Calculated properties

free-standing (100) slab of polar orthorhombic (Pca21) Hf₀.₅Zr₀.₅O₂ with 6 cation layers, polar axis c, Hf and Zr in alternate planes, 1×2 cell, bare, doped with 2 La for Hf and 1 O vacancy per 51 Å² cell, dopants in the outermost cation layer at the face with the lower vacuum level before doping; LDA on r²SCAN+rVV10 geometries (remark: not checked against measurements; the doped film is only metastable); dopant solution energy (source: hexagonal La₂O₃, sink: monoclinic HfO₂): -0.581 eV per La; dopant-induced change in the vacuum energy difference across the slab (surface with higher E_vac before doping minus the opposite surface): 1.83 eV
freestanding HfO₂ membrane with (-111) faces and 6 cation layers, derived from the monoclinic P21/c polymorph, clean surfaces, 2 La substituting for Hf and 1 O vacancy per 44 Å² cell, dopants in the subsurface (second) cation layer; LDA on r²SCAN+rVV10 geometries (remark: not checked against measurements); dopant solution energy (source: hexagonal La₂O₃, sink: monoclinic HfO₂): 0.625 eV per La; vacuum-level step change ΔΔE_vac (doped minus undoped, dopant side minus opposite side): -0.75 eV
free-standing (100) slab of polar orthorhombic (Pca21) ZrO₂ with 6 cation layers, polar axis c, 1×2 cell, bare, doped with 1 La for Zr and 1 interstitial H per 51 Å² cell, dopants in the second cation layer; PBEsol on r²SCAN+rVV10 geometries (remark: not checked against measurements; includes a move of the H to the surface); solution energy with chemical potentials set by H₂O, hexagonal La₂O₃ and monoclinic ZrO₂: -0.463 eV per La; vacuum-level step change ΔΔE_vac (doped minus undoped, dopant side minus opposite side): -1.52 eV